- PtNi5 (space group No. 187), under biaxial strain of -1.5% in the (0001) plane: HSEsol density of states within about 0.2 eV of the Fermi energy 0.340 states/eV per atom, spin polarization P close to the Fermi level -35.01 %, largest atomic spin magnetic moment 1.114 Bohr magnetons
- Pb2AlNbO6 (space group No. 225), under +1.2% shear between [001] and [110]: HSE06 hybrid DFT computed band gap 3.55 eV
- MgLaAgP2 (space group No. 156): r2SCAN meta-GGA atomic volume 22.0 Å³/atom
- BaMgTe2 (space group No. 160): MACE-MPA-0 (machine-learned potential) C44 18.77 GPa, Poisson's ratio from the Hill-averaged bulk and shear moduli 0.298, polycrystalline longitudinal elastic wave velocity v_l 3.509 km s⁻¹, transverse wave speed c_T in a polycrystalline solid 1.883 km s⁻¹, Debye temperature Θ_D from the average sound velocity 192.0 K
- Al5PAs4 (space group No. 119): MS1 formation energy from the elements -0.64 eV/atom
- CsCl3 (space group No. 166): DFT (PBEsol) average ε_∞ 3.412, n_avg (long-wavelength limit, mean over directions) 1.847, signed birefringence (n_ε − n_ω) 0.643
- B2ClBr5 (space group No. 6): rVV10 arithmetic mean of the Voigt and Reuss shear moduli 5.07 GPa, polycrystalline Young's modulus (Hill) 12.93 GPa, Poisson's ratio from the Hill-averaged bulk and shear moduli 0.276
- MgAg2SnS4 (space group I-4): DFT (PBEsol) compression modulus 61 GPa
- calcite calcium carbonate, under biaxial strain of +1.5% in the (10-10) plane: PET-MAD-S 1.6 (machine-learned potential) Tr(κ_L)/3 at room temperature 3.484 W/(m K), phonon thermal conductivity perpendicular to the c-axis at room temperature 3.421 W/(m K), lattice thermal conductivity κ_L along c at room temperature 3.610 W/(m K), isotropic average of the lattice thermal conductivity tensor at room temperature in the absence of isotopic disorder 3.505 W/(m K); vs experiment: unstrained CaCO3 (calcite, R-3c): thermal conductivity = 4.5 W/(m K) (ceramic, 298 K), thermal conductivity = 4.646 W/(m K) (in the basal plane), thermal conductivity = 5.5 W/(m K) (along c, 273 K)
- Al2PAs (space group R-3m), +0.8% biaxial strain in the (0001) plane: DFT (PBEsol) density of states within about 0.2 eV of the Fermi energy 0.332 states/eV per atom, energy difference ΔE with respect to the unstrained lattice 0.991 meV per atom, mean in-plane stress (negative in compression) 1.050 GPa
- In2Ga2SbAs3 (space group No. 160): PET-OMat-S (machine-learned potential) lowest ω_opt(Γ) (< 0 if imaginary) 33.26 cm⁻¹, Tr(κ_L)/3 at room temperature 11.92 W/(m K), phonon thermal conductivity perpendicular to the c-axis at room temperature 12.83 W/(m K), isotropic average of the lattice thermal conductivity tensor at room temperature in the absence of isotopic disorder 11.99 W/(m K)
- Ag2ZnSiSTe3 (space group No. 8): PBEsol+D3(BJ) (remark: doubtful: it includes the strain energy of another functional's geometry) formation energy from the elements -0.10 eV/atom
- fcc copper, uniaxial [001] strain of +1%: AM05 basal-plane ρλ 6.537 10⁻¹⁶ Ω m², product of resistivity and electron mean free path along the c direction 6.519 10⁻¹⁶ Ω m², energy difference ΔE with respect to the unstrained lattice 0.202 meV per atom, σ (uniaxial, tension positive) 0.741 GPa
- NiCu2In (space group No. 123), same cell size and shape as NiCu2Al: DFT (PBEsol) magnetic moment 0.00 μB per atom
- MnV2S4 (space group No. 2): DFT (PBEsol) (remark: not the ground state) average nearest-neighbor distance at the 6-coordinate V site 2.372 Å
- Mg2Zn3O5 (space group I-4m2), at 3 GPa: DFT (PBEsol) lowest ω_opt(Γ) (< 0 if imaginary) 76.48 cm⁻¹, Tr(κ_L)/3 at room temperature 27.29 W/(m K), phonon thermal conductivity perpendicular to the c-axis at room temperature 32.07 W/(m K), isotropic average of the lattice thermal conductivity tensor at room temperature in the absence of isotopic disorder 29.32 W/(m K)